Computed values

Crystal  Space group  Functional  ΔH_f [eV per atom]
O5 Ti2 Zn2  C2/m  r²SCAN+U  -2.54
Mn5 Nb2 Ti3  I4/m  r²SCAN  -0.07
Sr27Se20S6  R-3m  r²SCANh  -2.38
Cr2FeP3  Pnma  r²SCAN  -0.47